According to r2SCAN, the Be_Ga–Li_i center in gallium arsenide (charge 0, C3v symmetry, local vibrational mode: the 4th highest of 4) (remark: may depend on the cell's size and k-points) has a vibration angle of the defect's Li atom from a ⟨111⟩ direction of 0 deg.